At the r2SCAN meta-GGA level, Sn₂Au₈Ge (C2/m) shows a principal component of the electric field gradient at the tin site of -3.84 ×10²¹ V/m², a ηQ(Sn) of 0.15, a principal component of the electric field gradient at the germanium site of 11.2 ×10²¹ V/m², a ηQ(Ge) of 0.74, a magnitude of e²qQ/h at the Ge site of 53.1 MHz and a highest Ge NQR frequency of 8.44 MHz. At the r2SCAN meta-GGA level, BiPd₁₅Fe₄ (P4/mmm) shows a principal component of the electric field gradient at the bismuth site of 10.6 ×10²¹ V/m², a ηQ(Bi) of 0.00, a magnitude of e²qQ/h at the Bi site of 108 MHz and a highest Bi NQR frequency of 18.0 MHz.